hydroxylated (0001) surface of wurtzite ZnO with 5.6 bridging OH groups per nm², surface Zn atom (bonded to 4 O; 1.3 Å below the adsorbate-free surface's top heavy atom) beside intact adsorbed SiH4, adsorbed at a surface density of 0.92 × 10¹⁴ per cm²; PBEsol ΔSCF on r2SCAN+rVV10 geometries (remark: its lab check passed, but had no case like this; the slab has an unscreened polarization field; the slab's own field lowers the top's lines by roughly 0.2 eV against the substrate's; its calibration, in a metal, may not carry over; at best metastable, as a reacted form is lower; a bond of the surface opens); Zn 2p3/2 BE (vs. E_vac of the adsorbate-free surface, one-point calibration to experiment): 1024.44 eV